{"formula": "hydroxylated α-Al2O3(0001), with 15.3 bridging OH per nm², then modified (OH replaced by Br: 0.7 per nm²)", "case": "recoil ejection of Br from the surface, T = 0 K, cell area A = 1.37 nm², E_recoil = 5.596 eV, outward and ⊥ surface, outermost Br bound to 1 surface Al, single trajectory", "xc": "r²SCAN molecular dynamics", "local magnetic moment in the atomic spheres of the Br at 14.8 fs [μ_B]": 0.00, "local magnetic moment in the atomic spheres of the Br at 28.3 fs [μ_B]": 0.00, "local magnetic moment in the atomic spheres of the Br at 43.3 fs [μ_B]": 0.00, "local magnetic moment in the atomic spheres of the Br at 58.3 fs [μ_B]": 0.00, "local magnetic moment in the atomic spheres of the Br at 74.8 fs [μ_B]": 0.00}